First-principles data

At the RPBE//r²SCAN+rVV10 level, hydroxylated rutile SnO2(110), with 4.7 terminal OH and 4.7 bridging OH per nm², after adsorbing 6.2 HCl per nm² (1.29 nm² cell) (remark: sensitive to the slab's thickness) shows a vacuum-level shift ΔE_vac from the unmodified surface, with the slab-interior potential as reference of 1.14 eV.

At the rev-vdW-DF2//r²SCAN+rVV10 level, a rearranged form of amorphous Al2O3 with OH, after adsorbing 7.2 HCl per nm² (1.11 nm² cell) (remark: a rebuilt layer, which a real surface needn't reach; one patch of a glass that a learned potential made) shows a vacuum-level shift ΔE_vac from the unmodified surface, with the slab-interior potential as reference of 1.71 eV.

According to rev-vdW-DF2//r²SCAN+rVV10, initially clean AlN(10-10) after adsorption of 19.4 H atoms per nm² (0.93 nm² cell) (remark: a rebuilt layer, which a real surface needn't reach) has a vacuum-level shift ΔE_vac from the unmodified surface, with the slab-interior potential as reference of 1.09 eV.

At the HSE06//r²SCAN+rVV10 level, the initially bare (110) surface of rutile TiO2 after exchanging 5.2 oxygen atoms per square nanometer for 2 fluorine atoms apiece (1.15 nm² cell) (remark: sensitive to the slab's thickness) shows a vacuum-level shift ΔE_vac from the unmodified surface, with the slab-interior potential as reference of 1.88 eV.

According to HSE06//r²SCAN+rVV10, a rearranged form of amorphous SiO2 with free OH, after adsorbing 0.7 HF per nm² (1.45 nm² cell) (remark: a rebuilt layer, which a real surface needn't reach; one patch of a glass that a learned potential made) has a vacuum-level shift ΔE_vac from the unmodified surface, with the slab-interior potential as reference of 0.44 eV.

At the r²SCAN+rVV10 level, MgO(100), starting from the clean surface, with 8.5 O per nm² each exchanged for 2 F (1.41 nm² cell) (remark: a rebuilt layer, which a real surface needn't reach) shows a vacuum-level shift ΔE_vac from the unmodified surface, with the slab-interior potential as reference of 1.59 eV.

According to r²SCAN+rVV10, initially bare bixbyite In2O3(111), after adsorbing 0.6 HF per nm² (1.78 nm² cell) has a vacuum-level shift ΔE_vac from the unmodified surface, with the slab-interior potential as reference of -0.13 eV.

According to rev-vdW-DF2//r²SCAN+rVV10, rearranged bare monoclinic HfO2(001) after replacement of 2.8 O/nm² with 2 F each (1.05 nm² cell) has a vacuum-level shift ΔE_vac from the unmodified surface, with the slab-interior potential as reference of -0.02 eV.

At the HSE06//r²SCAN+rVV10 level, initially bare wurtzite ZnO(10-10), after replacing 6.0 O per nm² by S (1.34 nm² cell) shows a vacuum-level shift ΔE_vac from the unmodified surface, with the slab-interior potential as reference of 0.39 eV.

At the RPBE//r²SCAN+rVV10 level, OH-covered m-ZrO2(-111) with 4.5 nm⁻² bridge-bonded OH, after one-for-one Cl-for-OH exchange of 4.5 OH nm⁻² (1.33 nm² cell) shows a vacuum-level shift ΔE_vac from the unmodified surface, with the slab-interior potential as reference of 1.56 eV.

According to r²SCAN+rVV10, Si(100)-(2×1) passivated with one H per dimer atom, in which 5.1 H/nm² have been swapped for Br (1.18 nm² cell) (remark: this method missed its lab check on level shifts) has a vacuum-level shift ΔE_vac from the unmodified surface, with the slab-interior potential as reference of 0.75 eV.

At the HSE06//r²SCAN+rVV10 level, MoS2 (monolayer) after 1:2 replacement of sulfur by oxygen (8.6 S nm⁻² replaced) (1.40 nm² cell) (remark: a rebuilt layer, which a real surface needn't reach) shows a vacuum-level shift ΔE_vac from the unmodified surface, with the slab-interior potential as reference of 1.81 eV.

At the RPBE//r²SCAN+rVV10 level, originally adsorbate-free β-Si3N4(10-10) following uptake of 1.5 Cl atoms nm⁻² (1.32 nm² cell) (remark: a rebuilt layer, which a real surface needn't reach) shows a vacuum-level shift ΔE_vac from the unmodified surface, with the slab-interior potential as reference of -0.20 eV.

At the HSE06//r²SCAN+rVV10 level, initially bare Si0.5Ge0.5(100), with buckled dimers (p(2×2)), after adsorbing 1.6 HCl per nm² (1.23 nm² cell) (remark: one random arrangement of the alloy; r2SCAN+rVV10 missed its lab check on level shifts) shows a vacuum-level shift ΔE_vac from the unmodified surface, with the slab-interior potential as reference of 0.31 eV.

At the rev-vdW-DF2//r²SCAN+rVV10 level, surface-fluorinated beta-Ga2O3(010) with a rearranged structure and terminal and bridging F, after adsorption of 1.5 × 10¹⁴ HF molecules/cm² (1.37 nm² cell) (remark: a rebuilt layer, which a real surface needn't reach) shows a vacuum-level shift ΔE_vac from the unmodified surface, with the slab-interior potential as reference of -0.23 eV.

According to RPBE//r²SCAN+rVV10, a rearranged form of amorphous InGaZnO4 with OH, after adsorbing 3.4 HF per nm² (1.16 nm² cell) (remark: a rebuilt layer, which a real surface needn't reach; one patch of a glass that a learned potential made) has a vacuum-level shift ΔE_vac from the unmodified surface, with the slab-interior potential as reference of 0.57 eV.

According to rev-vdW-DF2//r²SCAN+rVV10, 4H-SiC(0001), with one H on each top Si atom, after replacing 1.0 H per nm² by F (0.98 nm² cell) (remark: on the hexagonally stacked one of this polytype's two terraces; r2SCAN+rVV10 missed its lab check on level shifts) has a vacuum-level shift ΔE_vac from the unmodified surface, with the slab-interior potential as reference of 0.18 eV.

At the HSE06//r²SCAN+rVV10 level, O/diamond(100), coverage 15.8 O nm⁻², adsorbed on the clean 2×1 reconstruction with symmetric dimers (1.01 nm² cell) (remark: a rebuilt layer, which a real surface needn't reach; r2SCAN+rVV10 missed its lab check on level shifts; r2SCAN+rVV10's magnetism here may be an artefact) shows a vacuum-level shift ΔE_vac from the unmodified surface, with the slab-interior potential as reference of 3.10 eV.

According to HSE06//r²SCAN+rVV10, initially bare InP(110), after adsorbing 1.4 H per nm² (1.47 nm² cell) (remark: r2SCAN+rVV10 missed its lab check on level shifts) has a vacuum-level shift ΔE_vac from the unmodified surface, with the slab-interior potential as reference of -0.26 eV.

At the RPBE//r²SCAN+rVV10 level, the clean p(2×2)-reconstructed Ge(100) surface with asymmetric (buckled) dimers after uptake of 1.6 O atoms/nm² (1.28 nm² cell) (remark: a rebuilt layer, which a real surface needn't reach; r2SCAN+rVV10 missed its lab check on level shifts) shows a vacuum-level shift ΔE_vac from the unmodified surface, with the slab-interior potential as reference of 0.21 eV.